{"formula": "2H-WTe2", "case": "(0001)-plane biaxial strain: +2.4%", "xc": "r2SCAN+rVV10", "strain normal to the (0001) plane [%]": -1.179}
{"formula": "TiZrTaSe6", "sg": "P3m1, No. 156", "case": "(0001)-plane biaxial strain: +0.75%", "xc": "r2SCAN+rVV10", "strain normal to the (0001) plane [%]": -0.374}